SevenNet-l3i5 (machine-learned potential) run on zirconium tungsten aluminum carbide (ZrW2AlC2) [#194] finished: average volume per atom = 13.4 Å^3/atom